formula & space group & theory & calculated band-gap energy [eV] \\
\hline
orthorhombic PbZn₃SeTe₃ & Amm2 & HSE & 1.67 \\